Simulation summary

Task: estimate the r²SCAN+rVV10 result for Si substituting for Hf paired with an O vacancy at the 180° domain wall on (010) in polar orthorhombic (Pca2₁) HfO2 (tetragonal mode preserved across the wall, polar layers in registry, q = 0, defect pair at (0, 0, 0) and (0.25, -0.25, 0.25) in the nonpolar parent cell, 3-fold coordinated O site, one pair per 53 Å² of wall) (remark: not checked against measurements; the defect partly reverses its neighbours).
Answer: defect energy offset between the two domains, magnitude 0.405 eV

Q: What does PBEsol on r²SCAN+rVV10 geometries give for a vacancy of O at the head-to-tail 90° domain wall on (011) in polar orthorhombic (Pca21) HfO2 (a twin that exchanges b and c, by the operation (a,c,b), charge 0, defect at (0.25, 0.75, 0.25) of the non-polar parent's cell, O site 3-fold in one domain and 4-fold in the other, one defect per 74 Å² of wall) (remark: not checked against measurements)?
A: The defect energy offset between the two domains, magnitude is 0.259 eV.

Task: estimate the HSE06 on r²SCAN+rVV10 geometries result for 180° domain wall on (100) in ferroelectric orthorhombic Pca2_1 HfO2 with W substituted for Hf at the wall (tetragonal mode in phase across the wall, in-register polar layers, +2 charge state, defect position (0, 0, 0) in nonpolar parent cell units, one defect every 51 Å² of wall) (remark: not checked against measurements; uncorrected for its images' field, which can attract the wall).
Answer: defect energy offset between the two domains, magnitude 0.009 eV